Compound & Space group & Case & Method & Result \\
\hline
MoW$_{2}$Nb & Imm2 & applied [001]–[100] shear of +5.4% & DFT (r2SCAN) & electronic density of states near the Fermi level (within about 0.2 eV) 0.419 states/eV per atom \\
D03 Fe3Ga & Fm-3m & - & MS2 & magnetization M 1.64 μ_B/atom \\